First-principles data

Crystal, Space group, Theory, Mixing enthalpy with respect to Pm AgZn2AlSe4 and Pm CuZn2AlSe4 [meV per atom]
CuAgZn4Al2Se8, "Cm, No. 8", DFT (PBEsol), 2.724